surface-fluorinated (-111)-oriented monoclinic HfO2 (fluorine areal density 18.3 nm⁻²), surface F atom (bonded to Hf, and to Hf of the adsorbate; level with the adsorbate-free surface's top heavy atom; one of 2 alike) beside intact adsorbed HfI4, coverage 0.76 per nm² by HSE06 ΔSCF on r2SCAN+rVV10 geometries (remark: its lab check passed, but had no case like this; the surface is metastable, as it has a lower form; at best metastable, as a reacted form is lower; a bond of the surface opens) -> core-level F 1s binding energy (from the vacuum level of the adsorbate-free surface, calibrated to one measured line) 692.06 eV